Computed values

CH$_{2}$NH adspecies on the Si termination of CoSi$_{2}$(111) was studied in rev-vdW-DF2 (remark: this method missed its lab check), where its adsorption energy (negative if bound) equals -1.62 eV and its formation energy (against CH4(g), NH3(g) and H2(g)) equals 0.78 eV. An O atom (bonded to 2 In and 1 Zn at 1.91 to 2.12 Å) in non-crystalline In–Ga–Zn oxide with [In]:[Ga]:[Zn] = 4:2:3 (undefected host, quenched structure no. 5) was studied in HSE06 on r2SCAN geometries (remark: such values missed their lab check; a learned potential made the glass), where its quadrupole coupling C_Q of ¹⁷O equals 5.32 MHz. C on the As site (C$_{\mathrm{As}}$) in InAs (q = -1, no scattering by free electrons or holes) was studied in HSE06 (partly with r2SCAN force constants) + T-matrix and Boltzmann transport (remark: the same calculation in r2SCAN missed its lab check on dopants that give free carriers; the defect's scattering is probably a little low), where its lattice thermal conductivity at 300 K (1e17 defects/cm³) equals 27.2 W/(m K), its lattice thermal conductivity at 300 K (1e18 defects/cm³) equals 27.1 W/(m K), its lattice thermal conductivity at 300 K (1e19 defects/cm³) equals 26.1 W/(m K), its lattice thermal conductivity at 300 K (1e20 defects/cm³) equals 20.5 W/(m K) and its lattice thermal conductivity at 300 K (1e21 defects/cm³) equals 10.3 W/(m K). A Ga atom (neighbours O at 1.87, 1.92, 1.93, 1.93 and 2.00 Å; nearest metal In at 2.96 Å) in non-crystalline In–Ga–Zn oxide with [In]:[Ga]:[Zn] = 4:1:1 (undefected host, quenched structure no. 3) was studied in HSE06 ΔSCF on r2SCAN geometries (remark: not checked against measurements; a learned potential made the glass), where its core-level Ga 2p binding-energy shift (relative to its element's mean in the defect-free film) equals -0.07 eV. gaseous Fe(NO)2 (name: dinitrosyliron) was studied in binary-encounter-Bethe (BEB) theory on Hartree-Fock orbitals with an ωB97M-V threshold (remark: not checked against measurements; its ionization threshold is unsure; Hartree-Fock's electronic state may differ from DFT's; spin-contaminated), where its electron-impact ionization rate coefficient (Maxwellian electrons, kT = 2 eV) equals 1.6e-16 m³/s, its electron-impact ionization rate coefficient (Maxwellian electrons, kT = 3 eV) equals 1.2e-15 m³/s, its electron-impact ionization rate coefficient (Maxwellian electrons, kT = 5 eV) equals 8.2e-15 m³/s and its electron-impact ionization rate coefficient (Maxwellian electrons, kT = 10 eV) equals 4.6e-14 m³/s. Y-doped layered hexagonal Al$_{0.67}$Sc$_{0.33}$N (8.33% of cation sites, layers held flat) (pinned to the wurtzite polymorph's (0001) surface mesh, biaxial in-plane strain of +3%, cation disorder from a single Al$_{28}$Sc$_{16}$Y$_{4}$N$_{48}$ SQS) was studied in LDA (remark: not checked against measurements), where its lattice constant a equals 3.409 Å and its lattice constant c equals 4.373 Å. Migration of the Nb vacancy in Nb (path: a nearest-neighbour hop) was studied in r2SCAN (remark: an unconfirmed saddle; the same calculation in PBEsol missed its lab check), where its lowest principal value of the saddle's elastic dipole less the ground state's orientation average (positive if it expands the crystal) equals -7.0 eV, its middle principal value of the saddle's elastic dipole less the ground state's orientation average (positive if it expands the crystal) equals 2.9 eV and its highest principal value of the saddle's elastic dipole less the ground state's orientation average (positive if it expands the crystal) equals 2.9 eV. the bromine–silver neutral-atom pair in isolation (head-on impact, CM-frame energies, lowest electronic state obtained) was studied in scalar-relativistic ωB97M-V (remark: not checked against measurements), where its distance of closest approach (at 1000 eV) equals 0.655 Å and its distance of closest approach (at 3000 eV) equals 0.467 Å. a free-standing (10-11) film of 2 cation layers cut from hexagonal (P-3m1) La2O3 (hkl relative to a 3.9 Å × 3.9 Å × 6.1 Å cell, unpassivated) was studied in r2SCAN+rVV10 (remark: not checked against measurements; the film left that phase as it relaxed, and what it became depends on the search), where its mean bond length of O bound to 3 cations (at the surface) equals 2.35 Å, its mean Bader charge of O bound to 3 cations (at the surface) equals -1.37 e, its mean bond length of O bound to 4 cations (at the surface) equals 2.35 Å, its mean Bader charge of O bound to 4 cations (at the surface) equals -1.34 e, its mean bond length of O bound to 5 cations (at the surface) equals 2.69 Å and its mean Bader charge of O bound to 5 cations (at the surface) equals -1.43 e. Within rev-vdW-DF2//r2SCAN+rVV10, tetrakis(dimethylamido)hafnium adsorbed on a full inhibitor layer of trimethoxy(phenyl)silane (bound by SiPh(OMe)3 → SiC9H13O3* + ½ H2; 1.3 per nm²), less one molecule per cell, on clean W(110) (lateral cell area: 1.48 nm²) (remark: not checked against measurements) is found to have a molecular adsorption energy (negative if bound) of -2.35 eV. the reaction SiCl3N(CH3)2* → SiCl2N(CH3)2* + Cl* on Si-terminated ZrSi2(021) (axes c < a < b) was studied in optB88-vdW//rev-vdW-DF2 (remark: the same calculation in rev-vdW-DF2 missed its lab check), where its activation barrier from the adsorbed reactant equals 0.50 eV and its energy of the transition state relative to the gas-phase reactant equals -0.32 eV. the process GeF$_{2}$Br$_{2}$(g) + e⁻ → GeF$_{2}$Br(g) + Br⁺(g) + 2e⁻ was studied in CCSD(T)//ωB97X-D3(BJ) (remark: not checked against measurements), where its thermochemical threshold energy at 0 K equals 15.00 eV. Within ωB97X-D3(BJ), the reactant adduct in the vapor-phase protolysis step TiF$_{4}$ + CH$_{3}$OH → Ti(CH$_{3}$O)F$_{3}$ + HF (singlet spin state) is found to have a Ti-F distance (bond that the reaction breaks) of 1.77 Å, a Ti-F Mayer bond order (bond that the reaction breaks) of 0.91, a H-O distance (bond that the reaction breaks) of 0.97 Å, a H-O Mayer bond order (bond that the reaction breaks) of 0.95, a Ti-O distance (bond that the reaction forms) of 2.25 Å and a Ti-O Mayer bond order (bond that the reaction forms) of 0.29. Within harmonic transition-state theory on optB88-vdW//rev-vdW-DF2, ring opening of adsorbed cyclo[CCCH$_{2}$CHCCCH$_{2}$CH] to CCH$_{2}$CHCCCH$_{2}$CHC* on Ir(111) (remark: the same calculation in rev-vdW-DF2 missed its lab check on barriers) is found to have a log10 of the forward rate constant in s⁻¹ (200 °C) of 0.0, a log10 of the forward rate constant in s⁻¹ (300 °C) of 2.4, a log10 of the forward rate constant in s⁻¹ (400 °C) of 4.0 and a log10 of the backward rate constant in s⁻¹ (300 °C) of -3.2. an isolated AlN(0001) slab of 10 cation planes built from the P6_3mc wurtzite phase (2×2 cell, with 1 × (N³⁻ added on the positive face and N³⁻ taken off on the negative face) per 33 Å² cell) was studied in r2SCAN+rVV10 (remark: not checked against measurements; unsure, as the film's gap is nearly or fully closed in r2SCAN+rVV10; rough), where its energy of a triplet state above the singlet equals 0.8 eV. Within B2GP-PLYP-D3(BJ)//ωB97X-D3(BJ), gaseous ZrBr (name: zirconium monobromide) (remark: not checked against measurements; spin-contaminated) is found to have an anion vertical detachment energy of 1.16 eV. a Pca2_1 HfO$_{2}$ (101) slab in vacuum (8 cation layers) (c-axis polarization, 1 HCl added to each side of the slab, in-plane cell area 36 Å²) was studied in r2SCAN+rVV10 (remark: not checked against measurements; it may have no barrier to the lower form; only metastable), where its mean cation Bader charge in cation layer 7 (counted from the polarization's positive face) equals 2.65 e and its mean cation Bader charge in cation layer 8 (counted from the polarization's positive face) equals 2.61 e. Within r2SCAN, a Ga–H defect pair (Ga$_{\mathrm{Si}}$–H$_{\mathrm{i}}$) in Si (charge state 0, Cs symmetry) is found to have a bond length H-Si (at the defect, 64-site cell, one k-point) of 1.508 Å and a net spin moment of 0 μB. Within r2SCAN on r2SCAN+rVV10 geometries, a Pca2_1 Hf$_{0.5}$Zr$_{0.5}$O$_{2}$ (101) slab in vacuum (6 cation layers) (c-axis polarization, alternating hafnium and zirconium planes, uptake of 1 OH⁻ per 37 Å² on the positive face and as many H⁺ on the negative face) (remark: not checked against measurements) is found to have a surface energy (mean of both faces, relative to the crystal and free H2O at 0 K) of 1.26 J/m2, an energy relative to the bulk monoclinic (P21/c) phase and free H2O at 0 K of 537.5 meV per cation, an energy of the crystal that it was cut from relative to the bulk monoclinic (P21/c) phase of 54.6 meV per cation and an energy change from the bare film (per pair of charges put on the faces, taking up H2O, negative if favorable) of -2.769 eV. Within PBE0-D3(BJ), the gas-phase reaction ReEt(CO)5 → Re(CO)5 + Et is found to have a Re-C distance to the leaving ligand in the reactant of 2.292 Å, a total Wiberg-Mayer bond order to the leaving ligand of 0.50, a relaxed force constant of the bond that breaks of 146 N/m, a Bader charge on the leaving ligand in the reactant of -0.31 e and an electronic dissociation energy to unrelaxed fragments of 259 kJ/mol. Li$_{2}$CuAs [P6$_{3}$/mmc, no. 194] (r2SCAN-relaxed structure) was studied in PBEsol + Boltzmann transport with a constant mean free path (remark: not checked against measurements), where its transverse orbital magnetoresistance Δρ/ρ (averaged over three axes, with field times mean free path at 100 T nm) equals 2.9 %, its transverse orbital magnetoresistance Δρ/ρ (averaged over three axes, with field times mean free path at 1000 T nm) equals 60 %, its longitudinal orbital magnetoresistance Δρ/ρ (averaged over three axes, with field times mean free path at 100 T nm) equals 0.16 % and its longitudinal orbital magnetoresistance Δρ/ρ (averaged over three axes, with field times mean free path at 1000 T nm) equals 2.9 %. Within PBEsol, the band of the symmetric Si-N stretch of N bonded to Hf and two Si (mixed with the skeletal bend at Si bonded to Cl, Hf and three N; one mode per cell) at the reacting site after the step HfCl4 → HfCl3* + Cl* on bare β-Si3N4(0001) (1.5 nm² cell) (remark: the product may have lower forms) is found to have a mean length of the stretching bonds of 1.736 Å. Within PBEsol ΔSCF on r2SCAN geometries, a Ti atom (bonded to 4 N at 2.07 to 2.13 Å and 1 O at 2.19 Å; bonded to the added N; in the electrode's outer plane that the polarization points away from) at N on O's site (1.4 Å outside the electrode's outer plane that the polarization points away from) in a stack of orthorhombic Hf0.5Zr0.5O2 between TiN(111) electrodes (remark: atoms' shifts narrowly missed their lab check; one small model of the interface; the stack's own moments are left out) is found to have a core-level Ti 2p binding-energy shift (relative to the same atom without the defect) of -0.02 eV, an initial-state part of the Ti 2p shift (relative to the same atom without the defect) of -0.08 eV and a final-state (screening) part of the Ti 2p shift (relative to the same atom without the defect) of 0.06 eV. the [RuO(H$_{2}$O)$_{5}$]²⁺ complex in water (oct., spin mult. 3) was studied in B3LYP-D4/C-PCM with 12 explicit outer waters, where its mean bond length from Ru to oxo equals 1.746 Å, its mean bond length from Ru to water equals 2.106 Å, its mean number of hydrogen bonds donated to the outer waters equals 10 and its mean number of hydrogen bonds accepted from the outer waters equals 1.3. Within PBEsol, an isolated Co adatom on Cu(111) (remark: the same calculation in r2SCAN+rVV10 missed its lab check on barriers) is found to have a hopping diffusion barrier in the easiest direction of 0.050 eV. The reaction Ru(C6H6)(chd) → Ru(chd)* + C6H6* (and then C6H6 leaves to the gas; Ru(C6H6)(chd) = (benzene)(1,3-cyclohexadiene)ruthenium) on TiN(100) (clean surface) (lateral cell area: 1.16 nm²) was studied in rev-vdW-DF2//r2SCAN+rVV10 (remark: r2SCAN+rVV10 missed its lab check on barriers; a higher saddle may lie on the way; the adsorbed molecule has a nearly broken bond), where its activation barrier (from the adsorbed state) equals 0.21 eV. A vacancy on the C sublattice (V$_{\mathrm{C}}$) in 4H-SiC [P6$_{3}$mc, no. 186] (at the k site of C, total magnetic moment 0 μ_B for q = +2 and 1 μ_B for q = +1) was studied in HISS (remark: such values missed their lab check), where its emission width at 0 K (hole capture at charge +1) equals 0.46 eV. Within HSE06, Ge on the W site (Ge$_{\mathrm{W}}$) in 2H-WSe$_{2}$ (each chemical potential set to the energy per atom of the pure element) (remark: a hybrid suits this metal reservoir poorly; not checked against measurements) is found to have a formation energy with Fermi level in mid gap of 4.35 eV, a most stable charge with Fermi level in mid gap of -1 e, a formation energy with Fermi level at valence band top (charge -1) of 5.11 eV and a formation energy with Fermi level at valence band top (charge -2) of 6.03 eV. Within LAK on r2SCAN geometries, an In atom (bonded to 5 O and 1 H; to 6 O without the defect; 2.07 Å from the defect) at an O vacancy holding two H (charge +2; as one H on metal and a hydroxyl; the missing O was bonded to 2 In, 1 Ga and 1 Zn; nearest metals Ga at 2.0 Å, In at 2.2 Å, Zn at 2.5 Å, In at 2.5 Å and Zn at 3.2 Å) in InGaZnO$_{4}$ in the amorphous phase (remark: such values missed their lab check, which had only other elements; a learned potential made the glass) is found to have a quadrupole coupling C_Q of ¹¹⁵In of 151 MHz. gaseous B(CH2tBu)Cl2 (name: dichloro(neopentyl)borane) was studied in ωB97X-D3(BJ), where its zero-point energy equals 4.299 eV. Within PBE0-D3(BJ)//ωB97X-D3(BJ), the gas-phase electron–SiH$_{2}$I$_{2}$ collision process yielding the SiHI$_{2}$⁺ fragment ion, a neutral H atom and 2 free electrons (remark: not checked against measurements) is found to have a thermochemical threshold energy at 0 K of 10.92 eV. A free-standing (110) nanofilm (thickness 0.84 nm) of RuAl [Pm$\bar{3}$m, no. 221] (4 monolayers, 300 K, transport along [001]) was studied in r2SCAN (remark: not checked against measurements; magnetic here, unlike the bulk, perhaps spuriously; functionals differ widely on its moments), where its ballistic conductance per width equals 11.8 G₀/nm, its ballistic conductance per cross-sectional area equals 1.09 ×10¹⁵ S/m², its ratio to the bulk's ballistic conductance per area equals 0.856, its ratio to the bulk's conductivity (at the same constant relaxation time) equals 0.711 and its share of the ballistic conductance in the majority spin channel equals 51 %.